When a Ga atom (bonded to 5 O; 3.73 Å from the defect) at interstitial H (charge -1; as H on metal; nearest metals Zn at 1.6 Å, In at 2.0 Å, In at 3.3 Å, Ga at 3.4 Å and In at 3.6 Å) in amorphous In-Ga-Zn oxide (In:Ga:Zn = 2:2:1) is calculated with LAK on r²SCAN geometries (remark: such values missed their lab check; a learned potential made the glass; usually not the lowest form at this charge; includes a lasting rearrangement of the glass), the ⁷¹Ga quadrupolar coupling constant C_Q is 7.7 MHz. We ran CCSD(T)//PBE0-D3(BJ) on the gas-phase reaction In(NHMe)3 → InH(NHMe)2 + HN=CH2 (remark: not checked against measurements) and found that its Δ‡H at 298 K (one step) is 165.9 kJ/mol. When the gas-phase dissociation AsH2Me → AsHMe + H is calculated with CCSD(T)//ωB97X-D3(BJ) (remark: not checked against measurements), the bond dissociation energy at 0 K is 3.09 eV. When an O atom (bonded to 2 In, 1 Ga and 1 Zn; 3.18 Å from the defect) at an O vacancy (charge 0; the missing O was bonded to 2 Ga and 1 Zn; nearest metals Zn at 1.4 Å, Ga at 1.6 Å, Ga at 2.6 Å, Ga at 3.2 Å and Zn at 3.5 Å) in amorphous InGaZnO4 (cooled at 3 K/ps) is calculated with LAK on r²SCAN geometries (remark: such values missed their lab check; a learned potential made the glass; the sign means little, as η is near 1), the C_Q(¹⁷O) is -2.97 MHz. When Ir on Si's site in alpha-quartz SiO2 in P3221 (net spin 2 μB at charge -1 and 1 μB at charge -2) is calculated with DD-r²SCAN, the mass-weighted atomic displacement between the relaxed -1 and -2 charge states is 3.22 amu^½ Å and the peak atomic displacement for the -1/-2 charge-state pair is 0.38 Å. We ran r²SCAN+rVV10 on a freestanding ZrO<sub>2</sub> membrane with (010) faces and 6 cation layers, derived from the monoclinic P21/c polymorph (with 2 adsorbed H<sub>2</sub>O per face in a 27 Å² surface unit cell) (remark: this method missed its lab check) and found that its surface energy γ (mean of both faces, relative to the crystal and free H2O at 0 K) is -0.14 J/m^2 and its ΔE per adsorbed H<sub>2</sub>O with respect to the clean film (negative when adsorption is favored) is -1.458 eV. When a defect pair of a vacant O site and a vacant In site in bixbyite indium oxide (charge 0, spin 1/2, on the In site with 6 O at a mean 2.19 Å, about C1 symmetry, nucleus: In with 6 O at 2.11 to 2.22 Å, 4.66 Å from the atom with the most spin) is calculated with HSE06 (remark: this charge is never the stable one; the isotropic part lacks core polarization), the ¹¹⁵In hyperfine A-tensor eigenvalue with the smallest absolute value is -10.8 MHz, the intermediate-magnitude principal value of the ¹¹⁵In hyperfine tensor is -12.2 MHz and the ¹¹⁵In HFC tensor principal value of greatest magnitude is -12.4 MHz. When the process H<sub>2</sub>O<sub>2</sub> + SiH(OH)<sub>2</sub>(GeH<sub>3</sub>) → H<sub>2</sub>O + SiH(OH)<sub>2</sub>(OGeH<sub>3</sub>) in the aqueous phase (1 molar in pure water, molecules treated as undissociated, explicit solvent omitted) is calculated with ωB97M-V/C-PCM//B3LYP-D4 (remark: checked against only a few measurements), the Gibbs free energy of reaction at 25 °C is -472.3 kJ/mol.